bare α-Al2O3(0001), reaction Al(Me2amd)2* + H(Me2amd)(g) → Al(Me2amd)3* + H* (on O) (Me2amd = N,N'-dimethylacetamidinate) at a top Al atom (originally bonded to 3 O), 1.37 nm² cell | ωB97M-V//r2SCAN+rVV10 (remark: not checked against measurements; a state may be metastable) | ligand uptake energy (negative = exothermic) -0.06 eV
HfF₄ (100) surface, reaction HfBr3* + F* + HBr(g) → HfBr4* + HF(g) at a top Hf atom (originally bonded to 6 F), surface area of 1.52 nm² per cell | rev-vdW-DF2//r2SCAN+rVV10 (remark: not checked against measurements; a state may be metastable) | ligand uptake energy (negative = exothermic) 0.75 eV
α-AlF₃(011̄2) at the pentacoordinated surface site, reaction AlBr2* + F* + SiBr4(g) → AlBr3* + SiFBr3(g) at a top Al atom (originally bonded to 5 F), surface area of 1.92 nm² per cell | RPBE//r2SCAN+rVV10 (remark: not checked against measurements; a state may be metastable) | ligand uptake energy (negative = exothermic) 0.25 eV
bare a-HfO₂, reaction Hf* + Hacnac(g) → Hf(acnac)* + H* (on O) (acnac = 4-iminopent-2-en-2-olate) at a top Hf atom (originally bonded to 5 O), surface area of 1.19 nm² per cell | RPBE//r2SCAN+rVV10 (remark: not checked against measurements; one patch of a glass that a learned potential made) | ligand uptake energy (negative = exothermic) -1.23 eV